Computed values

## BaAu2P4(013) slab in Fddd, No. 70, P-terminated, with P and BaAu2 beneath, from the bulk band edges
HSE06 results
electron affinity: 3.69 eV

## laurionite-type Pb(OH)I, Pb monovacancy (V_Pb)
r²SCAN with HSE06 band edges results
number of unpaired electrons in the -1 charge state: 1
number of unpaired electrons in the -2 charge state: 0.00

## CaSn(BO3)2 in R-3, No. 148, B monovacancy (V_B)
r²SCAN with HSE06 band edges results
remark: further charges may be stable
charge-state transition level (+3/+2) referenced to the VBM: 0.03 eV
charge-state transition level (+3/+2) under the CBM: 5.86 eV
charge-state transition level (+2/+1) referenced to the VBM: 1.00 eV
charge-state transition level (+2/+1) under the CBM: 4.88 eV
charge-state transition level (+1/-1) referenced to the VBM: 2.67 eV
charge-state transition level (+1/-1) under the CBM: 3.22 eV

## Cr3Si-type Nb3Sb(100) slab, Nb2Sb-terminated, with Nb beneath
r²SCAN results
work function φ: 3.96 eV

## Hf3N4 in C2/m, Hf vacancy, site 2a at 0 0 0
r²SCAN with HSE06 band edges results
number of unpaired electrons in the +2 charge state: 0.00
number of unpaired electrons in the +1 charge state: 1
number of unpaired electrons in the 0 charge state: 0.00
number of unpaired electrons in the -4 charge state: 0.00

## Sr9Cu2Zn4O14 in C2/m, No. 12, H interstitial (H_i)
r²SCAN with HSE06 band edges results
charge-state transition level (+1/-1) referenced to the VBM: 2.47 eV
charge-state transition level (+1/-1) under the CBM: 1.16 eV

## InSb2S4Cl in C2/m, Sb vacancy, site 4i at 0.45 0 0.22
r²SCAN+rVV10 with HSE06 band edges results
number of unpaired electrons in the +3 charge state: 0.00
number of unpaired electrons in the +2 charge state: 1
number of unpaired electrons in the +1 charge state: 0.00
number of unpaired electrons in the -3 charge state: 0.00

## rock-salt PbSe in Fm-3m, (111) surface, ending in half a plane of Pb over Se
r²SCAN+rVV10 results
specific surface energy: 0.53 J/m^2

## ScGa2(001) slab in Cmmm, No. 65, terminated by half a plane of Ga, with Sc2Ga beneath
r²SCAN results
work function φ: 4.01 eV

## CaTa2O6(001) slab in C2/m, No. 12, terminated by half a plane of Ca, with O beneath, from the bulk band edges
HSE06 results
valence band maximum below the vacuum level: 6.19 eV

## Ag3Rh(PO4)2(001) slab in C2/m, No. 12, terminated by half a plane of Ag, with O beneath
r²SCAN results
Ag surface-atom displacement along the outward normal, referenced to the slab center: -0.35 Å

## ZnBeSe2(010) slab in Pmc2_1, No. 26, Se-terminated, with Be beneath
r²SCAN results
specific surface energy: 0.42 J/m^2

## β1-Cu3Al, dilute Ba impurity
r²SCAN results
remark: it replaces Al
solution energy referenced to the solute chemical potential at saturation: 4.66 eV
solute misfit volume: 24.6 Å³ per solute atom

## Mg2Cd2TeSe3 in C2, (001) surface, ending in half a plane of Se over Cd and, on the other side, ending in half a plane of Se over Mg
r²SCAN+rVV10 results
averaged surface energy E_surf: 0.64 J/m^2
energy of occupied surface states above the valence band maximum: 1.32 eV
directionally averaged mean tensile surface stress f: 0.2 N/m

## CaCuF4 in I4/mcm, No. 140, neutral Ca monovacancy (V_Ca), Ca-rich
r²SCAN results
defect formation enthalpy ΔH_f: 12.31 eV

## 3R-MoSeS in R3m, No. 160, S monovacancy (V_S), in the growth that favours it most
r²SCAN+rVV10 with HSE06 band edges results
formation energy in the +1 charge state with the Fermi level at the valence band maximum: 2.25 eV
formation energy in the 0 charge state with the Fermi level at the valence band maximum: 1.78 eV
formation energy in the -1 charge state with the Fermi level at the valence band maximum: 2.66 eV
formation energy in the -2 charge state with the Fermi level at the valence band maximum: 3.97 eV

## C6H5Cl3KNO5Ru in P-1, No. 2
r²SCAN+rVV10 results
energy of exfoliation: 19.0 meV Å⁻²
exfoliation energy: 30 meV/atom
monolayer ionization energy: 6.04 eV
monolayer EA: 3.72 eV

## Ag2CdSiTe4 in I-42m, No. 121, Sm atom occupying a Cd lattice site (Sm_Cd)
HSE06 results
remark: 4f levels left out
charge-state transition level (+1/0) referenced to the VBM: 1.10 eV
charge-state transition level (+1/0) under the CBM: 0.01 eV

## Co7NiSi16 in Fm-3m, No. 225, dilute Sr impurity
r²SCAN results
remark: it replaces Si; with a chemical potential of -0.25 eV for the replaced atom
solution energy relative to the elemental solute: 4.56 eV

## AgPd(SO4)2(100) slab in C2/m, No. 12, O-terminated, with O and S beneath
r²SCAN results
on-site magnetic moment μ of the outermost Pd atoms: 0.56 Bohr magnetons

## FeCo3Al2(110) slab in P4/mmm, No. 123, FeCo3Al2-terminated, with FeCo3Al2 beneath
r²SCAN results
directionally averaged tensile surface stress: 2.3 N/m

## KCu4S3(102) slab in P4/mmm, No. 123, Cu-terminated, with Cu and S beneath
r²SCAN results
work function φ: 4.65 eV

## beta-B2O3(100) slab in Cmc2_1, No. 36, O-terminated, with B beneath
r²SCAN results
energy of occupied surface states above the valence band maximum: 0.29 eV
depth of empty surface states below the conduction band minimum: 0.97 eV
directionally averaged tensile surface stress: -3.0 N/m

## Ba2HfSe2S2 in I4/mmm, No. 139, Tb atom occupying a Ba lattice site (Tb_Ba)
r²SCAN+rVV10 with HSE06 band edges results
remark: 4f levels left out
charge-state transition level (+1/0) referenced to the VBM: 1.40 eV
charge-state transition level (+1/0) under the CBM: 0.01 eV

## ZnInPS(10-11) slab in R3m, No. 160, S-terminated, with In beneath and, on the other side, Zn-terminated, with P beneath
r²SCAN results
averaged surface energy E_surf: 0.80 J/m^2
directionally averaged mean tensile surface stress f: -0.2 N/m

## Sr2CuO2Br in R-3m, No. 166, O-on-Br antisite (O_Br)
HSE06 results
remark: further charges may be stable
charge-state transition level (0/-1) referenced to the VBM: 0.91 eV
charge-state transition level (0/-1) under the CBM: 3.27 eV

## SrGa2O4 in P2_1, No. 4, N atom occupying an O lattice site (N_O), site 2a at 0.43 0.17 0.26, in the growth that favours it most
r²SCAN with HSE06 band edges results
formation energy in the +1 charge state with the Fermi level at the valence band maximum: 1.41 eV
formation energy in the 0 charge state with the Fermi level at the valence band maximum: 2.47 eV
formation energy in the -1 charge state with the Fermi level at the valence band maximum: 5.17 eV

## C in Fd-3m, B on C's site next to Be on C's site
r²SCAN results
charge-state transition level (0/-1) referenced to the VBM: 0.42 eV
charge-state transition level (-1/-2) referenced to the VBM: 2.87 eV

## Sr6In2N(110) slab in Fm-3m, No. 225, terminated by 2 Sr, with Sr2In2N beneath
r²SCAN results
work function φ: 2.89 eV

## ordered BeSnAs1.5P0.5 in C2, No. 5, As monovacancy (V_As), site 2a at 0 0.8 0
r²SCAN with HSE06 band edges results
luminescence band width at room temperature for capture of an electron by the defect with charge +1: 0.25 eV

## NiMnSe2 in P-4m2, No. 115
r²SCAN+rVV10 results
net magnetisation M of the isolated layer: 3 μB per formula unit
layer thickness between outermost atomic planes: 2.75 Å
layer strain upon isolation from the bulk: -0.2 %
centre-to-centre layer separation in the crystal: 5.22 Å
shortest interlayer contact distance d_min: 3.76 Å

## Ba6Te3SeS2 in C2/m, No. 12, Ba monovacancy (V_Ba), site 8j at 0.25 0.33 0.73
r²SCAN+rVV10 with HSE06 band edges results
zero-phonon line for electron capture in charge state -1: 1.47 eV
Franck–Condon relaxation energy on electron trapping by the -1 charge state: 0.40 eV
avg. phonon energy (e⁻ capture at q = -1): 14 meV
lower bound on the HR factor for electron capture at charge -1: 27.7
classical nonradiative multiphonon (NMP) barrier for electron capture in charge state -1: 0.73 eV
E_em (radiative e⁻ capture, initial charge -1): 1.08 eV